DFT results

ordered K₂PbSTe₀.₅Se₀.₅ [Pm, #6] / r2SCANh+SOC (remark: doubtful: it includes the strain energy of another functional's geometry) / energy of mixing from K2PbSSe and K2PbSTe in the P21/m structure: 2.199 meV/atom